1. InGaZnO4 quenched into the amorphous state at 270 K ps⁻¹, O atom (bonded to 1 In, 1 Ga and 2 Zn; 2.97 Å from the defect) at an O vacancy holding two H (charge 0; as two H on metals; the missing O was bonded to 1 In, 1 Ga and 2 Zn; nearest metals Ga at 1.9 Å, Zn at 2.1 Å, Zn at 3.1 Å, In at 3.3 Å and In at 3.4 Å): r2SCAN meta-GGA (remark: such values missed their lab check; a learned potential made the glass; includes a lasting rearrangement of the glass; the sign means little, as η is near 1) oxygen-17 quadrupolar coupling C_Q 3.71 MHz, asymmetry parameter of the nuclear quadrupole interaction 0.98